Calculated properties

MgTe2O5 (space group Pnma) by HSEsol => theoretical lowest direct bandgap 4.17 eV, mass density 5.53 g/cm3, energy relative to the most stable decomposition products 35 meV/atom
Cs3Na2Au3S4 (space group P2/m) by r2SCAN+rVV10 => theoretical band gap 1.77 eV
orthorhombic Rh$_{2}$Hf$_{3}$Si$_{3}$ (space group Cmcm) by PBE => ΔE$_{f}$ -0.98 eV atom⁻¹
triclinic Ta$_{2}$Na$_{8}$O$_{9}$ (space group P-1) by PBE => ΔE$_{f}$ -2.03 eV atom⁻¹